crystal  symmetry  case  theory  vacuum work function [eV]
PrPt  No. 62  (210) slab  r2SCAN  3.11
UPt₃  No. 194  (10-10) slab  PBEsol  4.86
Co₃NiSi₄  No. 6  (010) slab  r2SCAN  4.60
TaPd₃  No. 194  (10-10) slab  r2SCAN  4.74
NbV₃Re₄  No. 139  (112) slab  r2SCAN  4.26
ThCo5  P6/mmm  (11-20) surface  r2SCAN  3.83
Sr₂IrSbO₆  No. 14  (101) slab  r2SCAN  3.31
LiScRh₄Ga₂  No. 166  (12-38) slab  r2SCAN  3.98